[HSE06 hybrid DFT] corundum (Al₂O₃), technetium incorporated on the aluminum sublattice (Tc_Al), charge +2, spin 1, about C1 symmetry, nucleus: Tc with 6 O at 1.85 to 1.99 Å, part of the defect and with the most spin (remark: transition-metal guests' couplings missed their lab check; the orbital term is left out, and may be large): smallest-magnitude principal value of the ⁹⁹Tc hyperfine tensor = -209 MHz, principal value of A(⁹⁹Tc) second largest in magnitude = -376 MHz, ⁹⁹Tc hyperfine A-tensor eigenvalue with the largest absolute value = -427 MHz, core-polarization contribution to the ⁹⁹Tc isotropic hyperfine coupling = -81.4 MHz